Within PET-OMat-S (machine-learned potential), PdCo3 [R-3m] (-0.75% biaxial strain in the (0001) plane) is found to have an average volume per atom of 12 Å^3/atom.